Q: What does r2SCAN-D4//ωB97X-D3(BJ) give for the gas-phase dissociative electron attachment e⁻ + AlMe2(hmds) → AlMe2 + hmds⁻ (hmds: bis(trimethylsilyl)amido) (remark: not checked against measurements)?
A: The thermochemical threshold energy at 0 K is 2.14 eV.

Task: estimate the r2SCAN result for Ru in Fm-3m (under equibiaxial tensile strain in the (111) plane, relaxed along the normal) (remark: run without spin, though a magnetic state lies lower at the highest stress; past the first instability in r2SCAN).
Answer: volume change (at 4% biaxial strain) 6.3 %, volume change (at 6% biaxial strain) 9.4 %, volume change (at 8% biaxial strain) 12.4 %, volume change (at 10% biaxial strain) 15.4 %, volume change (at 12% biaxial strain) 18.2 % and volume change (at 14% biaxial strain) 20.5 %

Q: What does r2SCAN+rVV10 give for a shorted capacitor of polar (Pca21) Hf0.5Zr0.5O2 (001) on Ti-ended TiN(111) and under RuAl(110) (8 cation planes thick, ordered alloy, rock-salt TiN and CsCl-type RuAl strained to fit the film, abrupt single-domain model, polarization counted from cubic fluorite, polarized toward the top interface, at the interface that the polarization points toward) (remark: not checked against measurements; the film reconstructed here)?
A: The areal density of contacts from the film's Zr to the electrode's Al is 6.3 per nm², the shortest length of contacts from the film's Zr to the electrode's Al is 2.82 Å, the mean length of contacts from the film's Zr to the electrode's Al is 3.02 Å, the areal density of contacts from the film's Hf to the electrode's Al is 6.3 per nm², the shortest length of contacts from the film's Hf to the electrode's Al is 2.84 Å and the mean length of contacts from the film's Hf to the electrode's Al is 3.19 Å.

Q: What does LAK on r2SCAN geometries give for an O atom (bonded to 1 In, 1 Ga and 1 Zn; 2.76 Å from the defect) at an O vacancy holding two H (charge 0; as two H on metals; the missing O was bonded to 4 Zn; nearest metals Zn at 1.9 Å, Zn at 1.9 Å, Zn at 1.9 Å, Zn at 2.2 Å and Ga at 3.5 Å) in amorphous In-Ga-Zn oxide (In:Ga:Zn = 5:1:6) (remark: such values missed their lab check; a learned potential made the glass)?
A: The quadrupole coupling C_Q of ¹⁷O is 3.87 MHz.

Task: estimate the rev-vdW-DF2 result for an ordered monolayer of the sulfonic acid C4H10O3S (R-SO3H → RSO3* + ½ H2, R = butyl) on bare (100)-oriented TiN surface (grafting density 4.48 molecules/nm², 2 per simulation cell).
Answer: number of gauche bonds in the tails 0 per cell, mean number of bonds to the surface 2 per molecule and mean bond length from the molecule's O to the surface's Ti 2.07 Å

Q: What does r2SCAN+rVV10 give for a parallel bilayer of MoSi2N4 with its upper layer shifted 1/6 of the cell's long diagonal from AbBcBbA AbBcBbA stacking (under a vertical pressure of 4 GPa, sites lettered from the bottom, anions in capitals, AbBcBbA BcCaCcB is at 1/3) (remark: not checked against measurements)?
A: The energy (enthalpy) relative to AbBcBbA BcCaCcB stacking is 78.63 meV per unit cell, the interlayer spacing between the facing atomic planes is 2.947 Å and the electrostatic potential step (vacuum above minus below) is 59.8 mV.

Q: What does rev-vdW-DF2 give for the band of the Ga-O stretch of OH bonded to two Ga (mixed with the In-O stretch of OH bonded to Ga and In; the lower in wavenumber of 2 such; one mode per cell) at the reacting site after the step O-GaMe2* + H2O → O-GaMe(OH)* + CH4 (earlier: GaMe3 binds at O-H and loses Me as CH4) on a-InGaZnO4 with 6.9 surface OH sites per nm² (A_cell = 1.2 nm²) (remark: not checked against measurements; one small patch, and a learned potential made the glass; the product may have lower forms; less sure, as it couples to atoms that were held)?
A: The infrared intensity (per cell, field normal to the surface) is 0.0 km/mol.

Q: What does HSE06 on r2SCAN geometries give for C interstitial at the Lomer dislocation in Ge in Fd-3m (Burgers vector 1/2⟨110⟩, line along ⟨110⟩, glide plane (001), core structure: 5/7 ring, one defect per 16.1 Å of line) (remark: the same calculation in r2SCAN missed its lab check in Si; may be much too strong, as the cell's other dislocations add to the shear; an electronic state is unsure; the crystal between the cell's cores is strongly sheared)?
A: The binding energy to the dislocation (positive if they attract, Fermi level 12% of the way up the gap, charge 0 at the core and +1 in the bulk) is 1.63 eV and the binding energy to the dislocation (positive if they attract, charge 0) is 1.86 eV.

Task: estimate the r2SCAN molecular dynamics result for one impact of a neutral 25 eV Kr atom on a-SiO2 with surface Si–CH3 groups (4.1 nm⁻²) (incident along the normal, on a line that passes 0.98 Å from H 1.2 Å above the top and 1.54 Å from H 1.4 Å above the top, slab at 0 K, at the moment of the greatest force on the projectile) (remark: the total energy wasn't well conserved; one trajectory, not a mean; a learned potential made the glass).
Answer: kinetic energy of the projectile 15.80 eV

Q: What does r2SCAN on HSE06 geometries give for Mo on Ti's site in rutile TiO2 in P42/mnm (charge 0, spin 1, about C2h symmetry, nucleus: Ti with 6 O at 1.93 to 1.98 Å, 3.58 Å from the atom with the most spin, mean of 2 alike) (remark: not checked against measurements)?
A: The quadrupole coupling eQVzz/h of ⁴⁷Ti is -12.5 MHz.

Task: estimate the rev-vdW-DF2 with spin-orbit coupling result for a parallel bilayer of WGe2N4 in AbBcBbA BcCaCcB stacking (sites lettered from the bottom, anions in capitals) (remark: not checked against measurements).
Answer: valence band maximum relative to the vacuum above (at 0.09 of the way from Γ to K) -5.404 eV, share of the valence band maximum on layer 1 from the bottom 76 %, share of the valence band maximum on layer 2 from the bottom 24 %, conduction band minimum relative to the vacuum above (at K) -4.283 eV, share of the conduction band minimum on layer 1 from the bottom 0.00 % and share of the conduction band minimum on layer 2 from the bottom 100 %

Q: What does rev-vdW-DF2 give for an ordered monolayer of the phosphonic acid C6H7O3P (R-PO(OH)2 → RPO3* + H2, R = phenyl) on bare (111)-oriented iridium surface (grafting density 4.49 molecules/nm², 2 per simulation cell) (remark: this kind of calculation missed its lab check)?
A: The monolayer thickness (from the uncoated surface's top atom to the molecules', not counting H) is 7.1 Å.

Q: What does HSE06 on r2SCAN geometries give for an O atom (neighbours Ga at 1.81 Å (which has 4 O), Ga at 1.92 Å (4 O), Zn at 2.05 Å (3 O); 2.45 Å from the defect) at interstitial H (charge -1; as H on metal; nearest metals Zn at 1.6 Å, Ga at 1.9 Å, Ga at 2.9 Å, Ga at 2.9 Å and Ga at 3.0 Å) in amorphous Ga-Zn oxide (Ga:Zn = 2:1) (remark: such values missed their lab check; a learned potential made the glass; usually not the lowest form at this charge)?
A: The quadrupole coupling C_Q of ¹⁷O is -4.20 MHz and the field-gradient asymmetry η is 0.76.

Q: What does PBEsol ΔSCF on r2SCAN+rVV10 geometries give for a surface Hf atom (bonded to 6 O, and to N of the adsorbate; 1.9 Å below the adsorbate-free surface's top heavy atom) beside reacted Sn(NMe2)4 (turned into C8H25N4Sn (with H from the slab, on Hf and O)) on hydroxylated monoclinic HfO2(-111), with 2.3 terminal OH, 2.3 bridging OH and 2.3 H2O per nm² (coverage 0.76 per nm²) (remark: its lab check passed, but had no case like this; other products may be lower; less sure for a transition metal in a compound)?
A: The core-level Hf 4f7/2 binding-energy shift (relative to the substrate's own line) is 0.04 eV.

Q: What does r2SCAN give for an In atom (bonded to 5 O; 3.53 Å from the defect) at an O vacancy holding two H (charge +2; as one H on metal and a hydroxyl; the missing O was bonded to 4 In; nearest metals In at 2.1 Å, In at 2.1 Å, In at 2.4 Å, In at 2.6 Å and In at 3.5 Å) in amorphous In2O3 (remark: not checked against measurements; a learned potential made the glass; without the cell's charged background, about 0.2 eV higher per unit of positive charge; with the core hole its sign may differ)?
A: The initial-state In 1s binding-energy shift (relative to its element's mean in the defect-free film) is -0.05 eV and the initial-state In 1s binding-energy shift (relative to the same atom without the defect) is 0.00 eV.

Q: What does PBEsol ΔSCF on r2SCAN+rVV10 geometries give for a Cl atom (bonded to 3 Ta of the surface; one of 2 alike) of the adsorbed product of the step SiH2Cl* → SiH2* + Cl* (earlier: SiH2Cl2 dissociates at its bond to Cl) on bare Ta(110) (coverage 0.81 per nm²) (remark: not checked against measurements; the product may have lower forms)?
A: The core-level Cl 2p3/2 binding-energy shift (relative to Cl bonded to Si in gaseous SiH2Cl2, after adding the adsorbate-free surface's work function) is -1.83 eV.